Computed values

Calculations on the neutral nickel self-interstitial in trigonal AuInNi<sub>2</sub>Sb [P3m1] (45-atom supercell, elemental reference states) with DFT (PBEsol) yield a formation energy of 0.06 eV.